Simulation summary

## CuAl2 (I4/mcm, tetragonal), Cl randomly substituted for Al, 11.9 per 100 lattice sites, or 18% of the Al sites
LDA on PBEsol geometries results
remark: the lattice partly rebuilt itself on relaxing; a cell changed shape, which a film might not allow
N(EF): 0.29 states/(eV atom)

## Ir (Fm-3m), randomly placed W atoms on Ir sites, 5.8 per 100 lattice sites
LDA on PBEsol geometries results
N(EF): 0.85 states/(eV atom)

## Rh (Fm-3m), free-standing 3.08 nm thick (111) film, 14 atomic layers, with 8 H atoms/nm² adsorbed in an ordered layer on the top face
PBEsol on rescaled r²SCAN geometries results
remark: functionals differ widely on its moments
N(EF) per atom of the conductor: 1.34 states/(eV atom)

## Ru (P6_3/mmc, hexagonal), Zn randomly substituted for Ru, 12.0 per 100 lattice sites
PBEsol results
N(EF): 0.85 states/(eV atom)

## Cu (Fm-3m), randomly placed F atoms on Cu sites, 5.8 per 100 lattice sites
LDA on PBEsol geometries results
remark: many defects may have changed form on relaxing
N(EF): 0.29 states/(eV atom)